[harmonic transition-state theory on rev-vdW-DF2] the reaction CNH2* → CNH* + H* on Mo/N-terminated β-Mo2N(001) (remark: this method missed its lab check on barriers; the program warned about an electronic state): log10 kb (s⁻¹ per site, unit coverages) at 300 °C = 1.0
[harmonic transition-state theory on optB88-vdW//rev-vdW-DF2] decomposition of surface-bound CH2ICH to surface-bound CH2CH and iodine adatom on Mo(110) (remark: the same calculation in rev-vdW-DF2 missed its lab check on barriers; no saddle, as the path falls straight to the products; a reactant or product has no intact minimum): log10 kb (s⁻¹ per site, unit coverages) at 300 °C = -12.8